Computed values

DFT-r2SCAN run on amorphous InGaZnO4 with a low mass density of 5.24 g cm⁻³, O atom (bonded to 1 In and 2 Ga; 3.70 Å from the defect) at an O vacancy (charge +2; the missing O was bonded to 2 In and 1 Zn; nearest metals In at 2.0 Å, In at 2.1 Å, Zn at 2.3 Å, Ga at 3.1 Å and Zn at 3.2 Å) (remark: not checked against measurements; a learned potential made the glass; includes a lasting rearrangement of the glass; without the cell's charged background, about 0.2 eV higher per unit of positive charge; with the core hole its sign may differ) finished: initial-state contribution to the O 1s binding energy shift from the average over O atoms in the defect-free film = 0.21 eV, initial-state O 1s core-level binding energy shift relative to the same atom in the defect-free structure = 0.14 eV